compound & system & functional & remark & result \\
\hline
PtCl3(OH)2(H2O)⁻ (aq) & singlet octahedral complex & ωB97M-V/SMD//B3LYP-D4 with no outer waters & a species may have a lower form & intrinsic atomic orbital charge on Pt 1.45 e; mean intrinsic atomic orbital charge per Cl ligand -0.54 e; mean intrinsic atomic orbital charge per hydroxide ligand -0.51 e; intrinsic atomic orbital charge on the water ligand 0.19 e; intrinsic atomic orbital charge on the most positive H 0.444 e \\
aqueous [Pt(NO3)(H2O)3]⁺ ion & square planar, singlet, ligand bound by 1 O; ligand, in any protonation state: nitrate & ωB97M-V/SMD//B3LYP-D4 with no outer waters & - & intrinsic atomic orbital charge on Pt 0.96 e; intrinsic atomic orbital charge on the NO3 ligand -0.65 e; mean intrinsic atomic orbital charge per water ligand 0.23 e; intrinsic atomic orbital charge on the most positive H 0.459 e \\
PtCl2(OH)(H2O)⁻ (aq) & SP-4 geometry, singlet spin state & ωB97M-V/SMD//B3LYP-D4 with no outer waters & - & intrinsic atomic orbital charge on Pt 0.69 e; mean intrinsic atomic orbital charge per Cl ligand -0.63 e; intrinsic atomic orbital charge on the hydroxide ligand -0.60 e; intrinsic atomic orbital charge on the water ligand 0.17 e; intrinsic atomic orbital charge on the most positive H 0.442 e \\